Within RPBE//r2SCAN+rVV10, the etch step (*O)SiCl3 + HF(g) → *OH + SiCl3F(g) (HF breaking the last Si-O back bond; once the site has reacted with 2 HCl) on OH-terminated SiO2(101) (α-cristobalite, single silanols, 4.9 OH nm⁻²) (cell area 1.63 nm²) (remark: r2SCAN+rVV10 missed its lab check on barriers) is found to have an activation barrier (from the adsorbed state) of 1.64 eV, a transition-state energy (relative to the separated reactants) of 1.43 eV and a reverse barrier (from the adsorbed products) of 1.84 eV.